Calculated properties

With r²SCAN, we obtain for tetragonal Rh2Ra7O11 [I4/mmm] an E_f of -2.17 eV per atom.